Ru self-adatom on Ru(0001) with 25 at.% Zr in the outermost layer by r2SCAN+rVV10 (remark: the added element's arrangement is assumed) => shortest interatomic distance to Ru at the top of the lowest hopping barrier 2.28 angstrom, height above the topmost atom of the clean surface at the saddle point of the lowest-barrier hop 1.55 angstrom, net Bader charge at the saddle point of the lowest-energy hopping path -0.34 e, absolute Hirshfeld spin moment of the adatom at the saddle point of the easiest hop 1.44 μ_B